InAlPBi (Pmm2) was studied in DFT-r2SCAN, where its bulk modulus equals 56 GPa.
Within MACE-MPA-0 (machine-learned potential), rock-salt TaC (Fm-3m) is found to have a bulk modulus of 385 GPa. Measurements on TaC (Fm-3m) find a bulk modulus of 330 GPa (298 K, isothermal).
Within SevenNet-0 (machine-learned potential), ordered Sc0.875Al0.125N (C2/m) is found to have a bulk modulus of 192 GPa.
alpha-Sn (Fd-3m) was studied in PET-OMAD-S (machine-learned potential), where its bulk modulus equals 42 GPa. As measured, it has a bulk modulus of 42.5 GPa (semiconducting form).
InAlO3 (R3m) (on the lattice of GaAlO3) was studied in DFT-PBEsol, where its bulk modulus equals 334 GPa.
Cs2PbSnCl6 (P4/mmm) was studied in DFT-PBE, where its bulk modulus equals 22 GPa.
AuCu3-type YSn3 was studied in DFT-r2SCAN, where its bulk modulus equals 64 GPa.
HfZrTaN3 (P21/m) was studied in PET-OMat-S (machine-learned potential), where its bulk modulus equals 267 GPa.
Within DFT (LDA), ordered AlAs0.5Sb0.5 (R3m) is found to have a bulk modulus of 64 GPa.
Within DFT-PBE, Mg3ZnO4 (C2/m) is found to have a bulk modulus of 150 GPa.
Ru2P (diruthenium phosphide) (Fm-3m) was studied in DFT (LDA), where its bulk modulus equals 282 GPa.
Within PET-OMat-S (machine-learned potential), CuZn2ScSe4 (I-42m) is found to have a bulk modulus of 57 GPa.
Within MACE-MPA-0 (machine-learned potential), Sr2HfZrO6 (P4/mmm) is found to have a bulk modulus of 160 GPa.
BaSrIrO4 (I4mm) was studied in SevenNet-0 (machine-learned potential), where its bulk modulus equals 109 GPa.
Within PET-OMat-S (machine-learned potential), IrCuAl (F-43m) is found to have a bulk modulus of 159 GPa.
Hg3S2Se (P3m1) was studied in MACE-MPA-0 (machine-learned potential), where its bulk modulus equals 45 GPa.